Crystal & Space group & Case & Method & Remark & Defect formation energy [eV] \\
\hline
Al₆PAs₃Sb₂ & Pm & neutral antimony vacancy (site 1 of 2), relative to the pure elements, supercell of 24 atoms & WC & doubtful: it includes the strain energy of another functional's geometry & 3.17 \\